Simulation summary

We ran r²SCAN on Pd8ZnAl2 (Immm) and found that its ⟨q_Bader⟩(Pd) is -0.55 e, its ⟨q_Bader⟩(Zn) is 0.54 e and its ⟨q_Bader⟩(Al) is 1.92 e.
When C₂₀H₄₀N₄P₂ (P-1) is calculated with r²SCAN+rVV10, the enthalpy of formation is -0.1 eV atom⁻¹.